## hydroxylated anatase TiO2(001), with 4.7 terminal OH per nm², N atom (in C2H8N, which has no bond to the surface; bonded to 2 H and 2 C; donating 2 H bonds to O) of reacted HNMe2 (turned into C2H8N (with H from the slab, with no bond to the surface)), coverage 0.78 per nm²
PBEsol ΔSCF on r2SCAN+rVV10 geometries results
remark: the real surface's full reconstruction is left out; other products may be lower
BE(N 1s) relative to E_vac of the surface prior to adsorption (single-line experimental calibration): 407.10 eV